Calculated properties

formula  space group  system  theory  remark  result
GaAl2As2Sb  I-4m2, tetragonal  -  GGA-PBEsol  -  bulk elastic modulus 64 GPa
SrRu2S4O2  C2, monoclinic  -1% biaxial strain in the (001) plane  MACE-MPA-0 (machine-learned potential)  doubtful: it relaxed to a cell whose proportions differ from the given one's by over 8%; without LO-TO splitting  highest Γ-point phonon frequency 431 cm⁻¹
Mg8Ir2MnCu  P422  -  LAK  not the ground state  magnetic moment 0.39 μB/atom
WMo3Se8  P-6m2  +1.5% uniaxial strain along [11-20]  r²SCAN+rVV10  -  strain energy 2.457 meV atom⁻¹; axial stress under uniaxial loading (tensile positive) 2.500 GPa